Simulation summary

Calculations on Y4SiGeS2 (I-4m2) with HSE06 yield an electronic density of states near the Fermi level (within about 0.2 eV) of 0.120 states/eV per atom.
Calculations on the neutral lithium interstitial in Tl2SnO3 (Pnma) (supercell size: 48 atoms, reference: pure elements) with PET-OMat-S (machine-learned potential) yield a defect formation enthalpy ΔH_f of -1.07 eV.